Calculated properties

When In₃Ca in Pm-3m, no. 221 is calculated with PET-MAD-S 1.6 (machine-learned potential), the lowest optical phonon at the zone centre (negative if imaginary) is 69.89 cm⁻¹.

When ordered AlP₀.₇₅As₀.₂₅ in R3m, no. 160 is calculated with GFN1-xTB (tight binding), the lowest optical phonon at the zone centre (negative if imaginary) is 55.47 cm⁻¹.

When CO₂ in Pbcn, no. 60 (at 3 GPa) is calculated with vdW-DF3-opt2, the lowest optical phonon at the zone centre (negative if imaginary) is -37.42 cm⁻¹.

When CoFe₅Mn₂ in Imm2, no. 44 is calculated with MACE-MPA-0 (machine-learned potential), the lowest optical phonon at the zone centre (negative if imaginary) is 77.09 cm⁻¹.